DFT results

Task: estimate the r2SCAN on r2SCAN+rVV10 geometries result for Gd substituting for Hf paired with an O vacancy at the 180° domain wall on (010) in polar orthorhombic (Pca2₁) Hf<sub>0.5</sub>Zr<sub>0.5</sub>O<sub>2</sub> (X<sub>2</sub>^- mode changes sign across the DW, polar layers unshifted (locally Pbca), [001] layered cation ordering, q = +1, pair at (0, 0, 0) and (0.25, -0.25, 0.25) in the nonpolar reference cell, O_3c site, 1 pair/53 Å² of DW, DW motion by O shifts across the cation plane) (remark: not checked against measurements; uncorrected for its images' field, which can attract the wall).
Answer: activation energy for the domain wall to step through the defect (easier direction) 0.882 eV, E<sub>a</sub> for the wall step through the defect, harder direction 1.019 eV, largest overall uphill energy for the domain wall to get past the defect, easier of the two directions 0.970 eV and largest overall uphill energy for the domain wall to get past the defect, harder of the two directions 1.019 eV

Task: estimate the r2SCAN ΔSCF on r2SCAN+rVV10 geometries result for a Cl atom (bonded to Hf; one of 2 alike) of intact adsorbed HfCl4 on bare Al(111) (coverage 0.91 per nm²) (remark: its lab check passed, but had no case like this).
Answer: BE(Cl 2p3/2) relative to the Fermi edge with single-line experimental calibration 198.57 eV

Q: What does r2SCAN+rVV10 give for wurtzite GaN alloyed with Mg and Si at 16.7% and 16.7% of the cation sites, respectively (zero stress, one Ga<sub>32</sub>Mg<sub>8</sub>Si<sub>8</sub>N<sub>48</sub> SQS supercell, coherent switching path through the planar layered-hexagonal structure)?
A: The average relative displacement of anions and cations on polarization reversal is 1.250 Å and the effective charge of an anion over its travel is -2.99 e.

Task: estimate the RPBE//rev-vdW-DF2 result for the CO adlayer on the Mo/N-terminated β-Mo<sub>2</sub>N(001) surface (slab cell with a surface area of 1.08 nm²) (remark: not checked against measurements; the surface itself rearranges; a forced packing, past saturation).
Answer: mean adsorption energy per adsorbate at 16.7 per nm² (negative values mean binding) -0.07 eV

Q: What does optB88-vdW//r2SCAN+rVV10 give for tricarbonyl(trimethylenemethane)ruthenium adsorbed on a full inhibitor layer of pivalic acid (bound by tBuCOOH → C5H9O2* + ½ H2; 3.4 per nm²), less one molecule per cell, on bare Cu(111) (1.48 nm² cell) (remark: not checked against measurements; the inhibitors move aside, over an unknown barrier)?
A: The molecular ΔE<sub>ads</sub> (negative for binding) is -0.47 eV.

Task: estimate the ωB97X-D3(BJ) result for gaseous MnMe⁺ (sextet, cation of: methylmanganese).
Answer: distance between the manganese and carbon atoms 1.998 Å

Q: What does DFT-HSE06 give for one added water molecule (whole or as two hydroxyls) in amorphous In-Ga-Zn oxide (In:Ga:Zn = 5:1:6) (at a site beside a void where it rests at charge 0 as two hydroxyls, with O bonded to In at 2.18 Å, In at 2.29 Å, In at 2.34 Å, and O bonded to Zn at 1.98 Å, In at 2.18 Å) (remark: a learned potential made the glass; not checked against measurements, and a related check on crystals missed; one site in one model; includes a lasting rearrangement of the glass)?
A: The energy of two hydroxyls relative to the intact molecule is -0.42 eV.

Task: estimate the scalar-relativistic Hartree-Fock result for an isolated neutral O–La atom pair (lowest-energy state found, classical scattering from the repulsive branch, as a function of c.m. collision energy) (remark: not checked against measurements).
Answer: momentum-transfer cross section at 100 eV 3.06 Å², momentum-transfer cross section at 300 eV 1.93 Å² and momentum-transfer cross section at 1000 eV 0.941 Å²

Q: What does harmonic transition-state theory on r2SCAN+rVV10//rev-vdW-DF2 give for the surface step Al(Me-amd)(CH<sub>3</sub>)* → Al(CH<sub>3</sub>)* + Me-amd* on the Al/Ir-terminated IrAl(110) surface (Me-amd: N,N'-dimethylacetamidinate) (remark: the same calculation in rev-vdW-DF2 missed its lab check on barriers; the saddle has no imaginary mode on a rigid slab)?
A: The log₁₀ of the forward rate constant k<sub>f</sub> (s⁻¹) at 200 °C is 10.1, the log₁₀ of the forward rate constant k<sub>f</sub> (s⁻¹) at 300 °C is 10.2, the log₁₀ of the forward rate constant k<sub>f</sub> (s⁻¹) at 400 °C is 10.4 and the log10 of the reverse reaction rate per site in s⁻¹ at unit coverages and 300 °C is 8.8.

Q: What does PBE0-D3(BJ)//ωB97X-D3(BJ) give for the gas-phase dissociative ionization e⁻ + SiCl3(OSiMe3) → SiCl3⁺ + OSiMe3 + 2 e⁻ (remark: not checked against measurements)?
A: The thermochemical onset at 0 K is 13.57 eV.

Q: What does LC-ωPBE-D3(BJ)/SMD//B3LYP-D4 give for Si-Si scission by F⁻(aq) (Si model cluster: SiH<sub>2</sub>(SiH<sub>3</sub>)-SiH<sub>3</sub>) (associative pathway, 3 additional explicit waters, etchant concentration 1 mol/L) (remark: this method missed its lab check; no saddle was found, so a constrained structure stands in for it)?
A: The G<sub>rel</sub> of the second TS (Si–Si bond rupture, 25 °C, zero at the isolated reactants) is 122.0 kJ/mol.

Task: estimate the rev-vdW-DF2 result for β-titanium(III) chloride in P6<sub>3</sub>/mcm, No. 193 (remark: not checked against measurements; has imaginary modes; open d shells are described poorly without a U).
Answer: harmonic-phonon reaction enthalpy for formation from solid Ti and Cl<sub>2</sub> gas (298 K, 1 bar) -1.785 eV atom⁻¹

Q: What does rev-vdW-DF2//r2SCAN+rVV10 give for atomic F adsorbed on chlorinated α-Al2O3(0001), with 5.1 terminal Cl and 5.1 bridging OH per nm² (at an adsorbate coverage of 0.73 per square nanometre) (remark: not checked against measurements; distant slab atoms move, so it may depend on the cell's size; at best metastable, as a reacted form is lower in r2SCAN+rVV10)?
A: The E<sub>ad</sub> (negative values indicate attraction to the surface) is -2.41 eV and the adsorption energy E<sub>ads</sub>, with ½ E(F<sub>2</sub>) as the adsorbate reference is -1.23 eV.

Q: What does DFT-r2SCAN give for W on In's site next to a vacancy of Zn in InGaZnO4 in P2/m (Ga and Zn ordered in rows, charge +1, on the In site with 6 O at 2.17 to 2.23 Å)?
A: The net atomic charge from Bader analysis for one O atom 1.1 Å from the center of the defect is -1.06 e, the net atomic charge from Bader analysis for one O atom 1.5 Å from the center of the defect is -1.17 e, the mean Bader charge on 2 O atoms at 2.6 Å from the defect centre is -1.19 e, the net atomic charge from Bader analysis for one Zn atom 2.9 Å from the center of the defect is 1.35 e, the net atomic charge from Bader analysis for one Ga atom 2.9 Å from the center of the defect is 1.94 e and the net atomic charge from Bader analysis for one O atom 3.0 Å from the center of the defect is -1.25 e.

Task: estimate the transition-state theory with Eckart tunneling on PW6B95-D3(BJ)//ωB97X-D3(BJ) result for the gas-phase addition WOF4 + SiH4 → WH(SiH3O)F4 (remark: not checked against measurements; may be far slower at low pressure).
Answer: log10 of the high-pressure-limit rate constant (cm³ molecule⁻¹ s⁻¹) at 100 °C -27.6, log10 of the high-pressure-limit rate constant (cm³ molecule⁻¹ s⁻¹) at 200 °C -24.5, log10 of the high-pressure-limit rate constant (cm³ molecule⁻¹ s⁻¹) at 300 °C -22.4 and log10 of the high-pressure-limit rate constant (cm³ molecule⁻¹ s⁻¹) at 400 °C -20.9

Q: What does B2GP-PLYP-D3(BJ)//ωB97X-D3(BJ) give for the gas-phase dissociative electron attachment e⁻ + AlH2(OMe) → AlH(OMe)⁻ + H (remark: not checked against measurements)?
A: The thermochemical onset at 0 K is 2.49 eV.